## freestanding (111)-oriented ZrO2 thin film 2 cation layers thick, cut from the ferroelectric orthorhombic Pca2_1 phase, polar axis ∥ c, H2O adsorbed on both sides (4 per side per 46 Å² cell), the positive side losing 1 H⁺ per cell to the negative side
r2SCAN+rVV10 results
remark: not checked against measurements
avg. OH–cation bond length (CN 2, positive polar face): 2.19 Å
mean q_Bader of OH bound to 2 cations (P+ surface): -0.70 e
avg. H2O–cation bond length (H2O bound to 1 cation, positive polar face): 2.31 Å
mean Bader charge on H2O bonded to 1 cation at the positive polar face: -0.01 e

## a free-standing (-111) film of 8 cation layers cut from monoclinic (P21/c) HfO2, with 4 H2O taken up on each face per 44 Å² cell
r2SCAN+rVV10 results
remark: not checked against measurements
⟨d_M–OH⟩ for surface μ_2-OH: 2.16 Å
average net charge from Bader analysis of surface OH attached to 2 metal centers: -0.69 e
average charge from Bader analysis for surface H2O not attached to any cation: -0.01 e
average M–H2O bond length for surface H2O coordinated to 1 cation: 2.31 Å
average Bader charge on surface H2O species coordinated to 1 metal atom: 0.01 e

## freestanding (001)-oriented Hf0.5Zr0.5O2 thin film 6 cation layers thick, cut from the ferroelectric orthorhombic Pca2_1 phase, c is the polar axis, cation planes alternate between Hf and Zr, added ion pairs (H⁺ on the negative surface, OH⁻ on the positive), 3 per 1×2 cell of 53 Å²
r2SCAN+rVV10 results
remark: not checked against measurements
avg. OH–cation bond length (CN 2, positive polar face): 2.20 Å
mean q_Bader of OH bound to 2 cations (P+ surface): -0.69 e